When ZrTa6Nb2S (P4/nmm) (no spin) is calculated with PBE, the cohesive energy (E_coh) is 7.48 eV atom⁻¹ and the N(EF) is 1.16 per eV per atom.
We ran r²SCAN on FeCoF6 (R-3) and found that its cohesive energy (E_coh) is 4.20 eV atom⁻¹.
When ZnAlPSe (Pmc21) is calculated with r²SCAN, the cohesive energy (E_coh) is 3.49 eV atom⁻¹.
Experimentally, NbN (NaCl type, Fm-3m) has a cohesive energy of 7.405 eV per atom. We ran r²SCAN on ε-NbN (P6_3/mmc) and found that its cohesive energy (E_coh) is 6.81 eV atom⁻¹ and its N(EF) is 0.285 per eV per atom.
Experimentally, WCl4 (C2/m) has a cohesive energy of 3.76 eV per atom (heats of formation). When WCl4 (P2/c) is calculated with r2SCAN+rVV10, the cohesive energy (E_coh) is 3.77 eV atom⁻¹.
When Re5Os2B4 (R-3m) is calculated with r²SCAN, the cohesive energy (E_coh) is 7.37 eV atom⁻¹ and the N(EF) is 0.447 per eV per atom.